DFT results

hybrid DFT (HSE06) run on intermetallic Li5Sc3 (space group Cmmm) finished: V/N = 21.4 Å^3/atom
DFT (r2SCAN) run on Ir4La2AsP3 (space group P-4m2), Ga-for-As substitution (Ga(As)), 1 out of 4 finished: density of states within about 0.4 eV of the Fermi energy = 0.454 states/eV per atom
r2SCAN+SOC run on yttrium iridium rhodium boride (Y2Ir4RhB4) (space group Fmmm), neutral Rh antisite on the Ir site (Rh(Ir)) (site 1 of 2), relative to the pure elements, supercell of 33 atoms (remark: doubtful: it includes the strain energy of another functional's geometry) finished: ΔEf = -0.10 eV
DFT (PBEsol) run on intermetallic Fe3Co (space group Cmmm), neutral Fe vacancy (V(Fe)) (site 1 of 3), 32-atom supercell, Co-rich conditions finished: ΔEf = 2.45 eV
DFT (r2SCAN) run on Sc3As2Te (space group P63/mmc), Se substituting for Te, 1 in 8 finished: lattice parameter a = 3.944 Å, length of lattice vector c = 19.47 Å, mean distance between the dopant and its 6 nearest neighbours = 2.895 Å, change in average atomic volume = -0.779 %
DFT (r2SCAN) run on magnesium manganese iodide (Mg2MnI6) (space group P-31m), free-standing 2D crystal, 1-layer-thick film finished: magnetic moment = 0.56 μB per atom
PET-OMat-S (machine-learned potential) run on strontium iron cobalt nitride (Sr4FeCo3N8) (space group Cm) finished: GH = 28.78 GPa, Young's modulus (Voigt–Reuss–Hill average) = 78.04 GPa, highest zone-center phonon frequency of the computed cell = 814.8 1/cm, mixing energy relative to SrFeN2 and SrCoN2 in the Cmce structure = -7.511 meV atom⁻¹, Poisson's ratio (Hill) = 0.356, longitudinal sound speed in the polycrystalline material = 5.020 km/s
DFT (PBEsol) run on SrSbO2Cl (space group Cmcm), (1 0 0) surface, 8.5 Å thick layer finished: EA = 4.12 eV
DFT (r2SCAN) run on T′-lanthanum cuprate, Cl-for-O substitution (Cl(O)) (4-fold site), 1 out of 20 finished: lattice parameter a = 4.042 Å, length of lattice vector c = 12.65 Å, mean distance between the dopant and its 4 nearest neighbours = 2.690 Å, change in average atomic volume = 2.789 %
MS0 run on scandium rhodium boride (Sc2Rh6B) (space group Fm-3m), neutral native B interstitial (B(i)), relative to the pure elements, supercell of 36 atoms (remark: doubtful: it includes the strain energy of another functional's geometry) finished: ΔEf = 0.72 eV
DFT (r2SCAN) run on ordered In0.75Al0.25As (space group Cm), neutral In antisite on the As site (In(As)) (site 4 of 8), 48-atom simulation cell (remark: doubtful: the moment doesn't fit the electron count, so bands are partly filled on this k-mesh) finished: calculated energy separation between the highest filled and lowest empty states = 0.000 eV
hybrid DFT (HSE06) run on intermetallic Mg4AgCu (space group I422), (1 0 0) surface, 9.7 Å thick layer (remark: doubtful: it includes the strain energy of another functional's geometry) finished: specific surface energy = 0.99 J m-2
DFT (PBEsol) run on Ti7HfC2N2 (space group Pmm2), P-for-C substitution (P(C)) (site 2 of 2), 1 out of 8 finished: substitution energy = 0.43 eV
hybrid DFT (HSE06) run on intermetallic Y3Ir (space group Pnma), (0 1 0) surface, 4.6 Å thick layer (remark: doubtful: it includes the strain energy of another functional's geometry) finished: specific surface energy = 0.88 J m-2
DFT (PBEsol) run on lanthanum ruthenium boride (LaRu2B2) (space group Fddd), (0 1 0) surface, 4.5 Å thick layer finished: specific surface energy = 1.98 J m-2
DFT (r2SCAN) run on Mg2Cd3Se5 (space group Cm), As substituting for Se (site 1 of 5), 1 in 15 finished: substitution energy = 2.52 eV
hybrid DFT (HSE06) run on intermetallic Nb5Ga4 (space group P63/mcm), Si-for-Ga substitution (Si(Ga)) (9-fold site), 1 out of 16 finished: substitution energy = -0.73 eV
r2SCAN+rVV10 run on intermetallic Sc2Au2Zn3 (space group C2/m), (1 0 0) surface, 8.8 Å thick layer finished: density of states within about 0.2 eV of the Fermi energy = 0.680 states/eV per atom
HSE12s run on intermetallic Ti5Ru6Al (space group Immm), (0 0 1) surface, 19.3 Å thick layer (remark: doubtful: it includes the strain energy of another functional's geometry) finished: specific surface energy = 3.24 J m-2
DFT (r2SCAN) run on Heusler AlPd2Ti finished: density of states within about 0.2 eV of the Fermi energy = 0.796 states/eV per atom, mean Fermi velocity ⟨vF⟩ = 3.252 10⁵ m/s
N12 run on La3Cu4P4O2 (space group I4/mmm), (101) surface, 7.9 Å film (remark: doubtful: it includes the strain energy of another functional's geometry) finished: specific surface energy = 1.04 J m-2
hybrid DFT (HSE06) run on intermetallic CaMgPt2Al (space group I-4m2), (1 0 0) surface, 12.3 Å thick layer (remark: doubtful: it includes the strain energy of another functional's geometry) finished: specific surface energy = 1.09 J m-2
AM05 run on Ba4SbSe2Br (space group I4/mmm), P-for-Se substitution (P(Se)), 1 out of 8 (remark: doubtful: it includes the strain energy of another functional's geometry) finished: substitution energy = 2.66 eV
HSE12s run on PdAu4Ag3 (space group I4/mmm), (100) surface, 10.1 Å film finished: calculated band gap Eg = 0.00 eV